DFT results

1. Cr2SiO4 (space group Fddd, orthorhombic): r2SCAN0 formation energy per atom -2.6 eV per atom
2. Ba3Tb2P4S16 (space group Pbcn, orthorhombic): rVV10 formation energy per atom -1.2 eV per atom